Simulation summary

HfZrO4 (Cmmm), Li on Zr's site | DD-RSH-CAM | nearest-neighbor Li-O distance (charge state -3) 2.15 Å | Li displacement from the ideal lattice site, charge state -3 0.06 Å